Formula  Case  Theory  Remark  E<sub>kin</sub> of the remaining atoms at the final time step (565 fs) [eV]  Increase in potential energy at the end of the 565 fs run [eV]  Energy dissipated by the damping representing the surrounding solid by the end of the 565 fs run [eV]
bare (110) face of Mo  one impact of a neutral 25 eV Xe atom, normal impact on a slab at 0 K, aimed 0.1 Å away from the topmost Mo, with a top Mo atom 0.10 Å off the incident axis and another Mo, 2.1 Å deep, 1.47 Å off it  r²SCAN molecular dynamics  the total energy wasn't well conserved; one trajectory, not a mean  3.80  5.54  10.41